## gas-phase dissociative electron attachment e⁻ + Rh(MeCp)(CO)2 → Rh(CO)2⁻ + MeCp
ωB97M-V//ωB97X-D3(BJ) results
remark: not checked against measurements
0 K thermochemical limit for the reaction: 1.88 eV

## the gas-phase ion-pair formation e⁻ + MoHCl → MoCl⁺ + H⁻ + e⁻
B2GP-PLYP-D3(BJ)//ωB97X-D3(BJ) results
remark: not checked against measurements
0 K thermochemical limit for the reaction: 9.92 eV

## the gas-phase ion-pair formation e⁻ + HfF(NH3) → Hf(NH3)⁺ + F⁻ + e⁻
CCSD(T)//ωB97X-D3(BJ) results
remark: not checked against measurements; spin-contaminated
0 K thermochemical limit for the reaction: 9.18 eV

## gas-phase dissociative electron attachment e⁻ + GeH3(OSiMe3) → GeH3⁻ + OSiMe3
B2GP-PLYP-D3(BJ)//ωB97X-D3(BJ) results
remark: not checked against measurements
0 K thermochemical limit for the reaction: 3.02 eV

## gas-phase dissociative ionization e⁻ + Hnacnac → nacnac + H⁺ + 2 e⁻, parent molecule: N,N'-dimethyl-2,4-pentanediimine (enamine), nacnac: the neutral radical of the N,N'-dimethyl-2,4-pentanediiminato ligand
B2GP-PLYP-D3(BJ)//ωB97X-D3(BJ) results
remark: this method's mean absolute error is over its lab check's limit; spin-contaminated
0 K thermochemical limit for the reaction: 17.54 eV

## dissociative ionization of gas-phase RuF2(OH) by electron impact to give RuF(OH)⁺ + F + 2e⁻
PBE0-D3(BJ)//ωB97X-D3(BJ) results
remark: not checked against measurements; a ground state's spin is unsure
0 K thermochemical limit for the reaction: 12.92 eV

## loss of H⁻ from NiHBr on gas-phase electron attachment to leave neutral NiBr
B2GP-PLYP-D3(BJ)//ωB97X-D3(BJ) results
remark: not checked against measurements
0 K thermochemical limit for the reaction: 1.27 eV

## gas-phase dissociative electron attachment e⁻ + SiCl2(NCMe) → SiCl(NCMe)⁻ + Cl, NCMe: acetonitrile
ωB97M-V//ωB97X-D3(BJ) results
remark: not checked against measurements
0 K thermochemical limit for the reaction: 2.69 eV